Computed values

cubic calcium hexafluorozirconate / r2SCAN / unit-cell parameter a: 8.533 Å / density ρ: 2.622 g/cc / average nearest-neighbor distance: 2.044 Å / minimum distance from Ca to its nearest neighbors: 2.252 Å / maximum distance from Ca to its first-shell neighbors: 2.252 Å; vs expt.: a = 8.468 Å (ordered ReO3 type, cubic, 298 K)